First-principles data

Q: What does r2SCAN ΔSCF on r2SCAN+rVV10 geometries give for a surface W atom (bonded to H and 10 W, and to C and Ga of the adsorbate; level with the adsorbate-free surface's top heavy atom) beside reacted GaEt3 (split into C4H10Ga (on W) and C2H5 (on W)) on bare (110)-oriented tungsten surface (coverage 0.88 × 10¹⁴ cm⁻²) (remark: its lab check passed, but had no case like this; other products may be lower)?
A: The W 4f7/2 binding energy (referenced to the Fermi level, calibrated to one measured line) is 31.28 eV, the W 4f7/2 binding energy shift relative to the substrate peak is -0.11 eV, the initial-state term of ΔE_B(W 4f7/2) relative to the substrate line is 0.02 eV and the ΔBE_final(W 4f7/2) vs. substrate peak is -0.13 eV.